We ran mBEEF on a two-dimensional crystal of Hf3Zr2Se10 and found that its valence band maximum below the vacuum level is 6.21 eV.